Ga vacancy near the Si₃N₄ interface on both polar faces of Al₀.₂₅Ga₀.₇₅N, interface 1, metal-polar (0001) surface of Al₀.₂₅Ga₀.₇₅N adjoining Si₃N₄: site 5.8 Å within Al₀.₂₅Ga₀.₇₅N, bonded to 4 N | HSE06 (remark: one site in one model; this method missed its lab check) | 0/-1 CTL relative to the Al₀.₂₅Ga₀.₇₅N VBM 1.50 eV | Ec − E(0/-1), Al₀.₂₅Ga₀.₇₅N 2.22 eV | defect level (0/-1) above EV of a-Si₃N₄ 0.68 eV | E_CBM(a-Si₃N₄) − ε(0/-1) 3.77 eV | -1/-2 CTL relative to the Al₀.₂₅Ga₀.₇₅N VBM 2.04 eV | Ec − E(-1/-2), Al₀.₂₅Ga₀.₇₅N 1.68 eV
Ga at the Si site near the SiO₂-on-Al₀.₂₅Ga₀.₇₅N polar-face interfaces, 5.8 Å into amorphous SiO₂ from interface 2 (N face, (0001̄), of Al₀.₂₅Ga₀.₇₅N), site bonded to 4 O | HSE06 (remark: one site in one model; a metastable level; includes a wider rearrangement of the stack; involves a charge at which the stack's own anions bond to each other; this method missed its lab check) | +1/0 CTL relative to the Al₀.₂₅Ga₀.₇₅N VBM 0.91 eV | Ec − E(+1/0), Al₀.₂₅Ga₀.₇₅N 2.81 eV | defect level (+1/0) above EV of a-SiO₂ 1.74 eV | E_CBM(a-SiO₂) − ε(+1/0) 5.73 eV